triclinic C₅H₅BrNO₄Re [P1̄], at 1 gigapascals; rVV10; largest Br–ligand distance in the first coordination shell: 1.902 Å; (V − V_0)/V_0: -5.255 %